Task: estimate the DFT-PBE result for beta-LiAsSe2.
Answer: average bond length from As to its 3 closest atoms 2.477 Å

Task: estimate the HSEsol result for LaSi2NbO8 (I-4m2).
Answer: computed smallest direct gap 3.993 eV